First-principles data

Within SevenNet-l3i5 (machine-learned potential), Al$_{3}$NiMg$_{2}$ in P6$_{3}$/mmc, hexagonal is found to have a bulk modulus of 78 GPa.

Within r²SCAN, NaLiZnTe2 in P3m1 is found to have a bulk modulus of 28 GPa.

Within rev-vdW-DF2, ZrHfCl$_{4}$Br$_{4}$ in P2, monoclinic is found to have a bulk modulus of 13 GPa.

GaIn$_{3}$Sr$_{2}$O$_{8}$ in R$\bar{3}$m, rhombohedral was studied in HSE06, where its bulk modulus equals 134 GPa.

AuNa$_{2}$Rb$_{3}$Sb$_{2}$ in R$\bar{3}$m, rhombohedral was studied in PET-MAD-S 1.6 (machine-learned potential), where its bulk modulus equals 19 GPa.

Within PET-OMat-S (machine-learned potential), Zn$_{4}$Ag$_{3}$LiPd$_{4}$Ba$_{4}$ in R3m, rhombohedral is found to have a bulk modulus of 41 GPa.

Within MACE-MPA-0 (machine-learned potential), Sn$_{5}$Ge$_{4}$Si in Cm, monoclinic is found to have a bulk modulus of 46 GPa.

CoFe$_{2}$Mn$_{2}$ in Fmmm, orthorhombic was studied in PET-OMat-S (machine-learned potential), where its bulk modulus equals 151 GPa.

NiAu2Zn3 in P4/mmm was studied in PBEsol, where its bulk modulus equals 151 GPa.

Within PBEsol, AlZnCuPd in P4mm, tetragonal is found to have a bulk modulus of 149 GPa.

Within r²SCAN, BiCaSbO$_{4}$ in Cm, monoclinic is found to have a bulk modulus of 47 GPa.

Within MACE-MPA-0 (machine-learned potential), Al$_{3}$Ni$_{2}$Ru$_{2}$Ti in Amm2, orthorhombic is found to have a bulk modulus of 187 GPa.

Ba3SSeTe in P2/m was studied in SevenNet-0 (machine-learned potential), where its bulk modulus equals 37 GPa.

Fe4Pd2Pt3 in Fmm2 was studied in MACE-MPA-0 (machine-learned potential), where its bulk modulus equals 187 GPa.

Within EAM (force field), Al$_{5}$CuCo in R3m, rhombohedral (remark: doubtful: it relaxed to a cell whose proportions differ from the given one's by over 8%) is found to have a bulk modulus of 92 GPa.

Within PBEsol, Pd$_{5}$Mn in C2/m, monoclinic (remark: not the ground state) is found to have a bulk modulus of 186 GPa.

Within PBEsol, ZnCu$_{2}$Y in Pnma, orthorhombic is found to have a bulk modulus of 98 GPa.

Within PBEsol, SrBaS$_{2}$O$_{8}$ in P$\bar{3}$m1, trigonal is found to have a bulk modulus of 52 GPa.

Within PET-MAD-S 1.6 (machine-learned potential), Sc$_{4}$CS$_{3}$ in Cmmm, orthorhombic is found to have a bulk modulus of 100 GPa.

Within r²SCAN, W$_{3}$Mo in Fm$\bar{3}$m, cubic is found to have a bulk modulus of 309 GPa.

Within PET-OMAD-S (machine-learned potential), Ru3RhAl4 in I4/mmm is found to have a bulk modulus of 201 GPa.

Within SevenNet-l3i5 (machine-learned potential), SnGa$_{3}$Al$_{2}$Ag$_{2}$Ba$_{2}$ in C2, monoclinic is found to have a bulk modulus of 49 GPa.

Within MEAM (force field), Ni$_{4}$Co$_{2}$Fe$_{6}$Mn$_{3}$ in P$\bar{1}$, triclinic is found to have a bulk modulus of 175 GPa.

Within PBEsol, Zr10Ga6N in P-31m is found to have a bulk modulus of 123 GPa.

Within PBEsol, IrPdGe2 in Pmn21 is found to have a bulk modulus of 176 GPa.

Pt$_{8}$Sb in I4/mmm, tetragonal was studied in SevenNet-0 (machine-learned potential), where its bulk modulus equals 217 GPa.

Within r²SCAN, InAgMgSe$_{3}$ in Cm, monoclinic is found to have a bulk modulus of 50 GPa.

Sn$_{2}$Au$_{3}$Sr in C2/m, monoclinic was studied in PBEsol, where its bulk modulus equals 75 GPa.

Within PBEsol, GaRuCrV in F$\bar{4}$3m, cubic (remark: doubtful) is found to have a bulk modulus of 216 GPa.

Cu$_{2}$Sr$_{3}$Ge$_{3}$ in Cmcm, orthorhombic was studied in PET-OMat-S (machine-learned potential), where its bulk modulus equals 43 GPa.

Within PBEsol, LuLi$_{2}$KSb$_{2}$ in P$\bar{3}$m1, trigonal is found to have a bulk modulus of 28 GPa.

TiHfN$_{2}$ in P$\bar{3}$m1, trigonal was studied in PET-MAD-S 1.6 (machine-learned potential), where its bulk modulus equals 242 GPa.